Simulation summary

- CHCHO(ads) on Pt(111): rev-vdW-DF2 closest C(ads)–Pt(surf) contact 2.08 angstrom, closest O(ads)–Pt(surf) contact 2.10 angstrom, d$_{max}$(C-H) within the adsorbate 1.11 angstrom, C–C bond distance in the adsorbate 1.44 angstrom, d_C–O of the adsorbed species 1.26 angstrom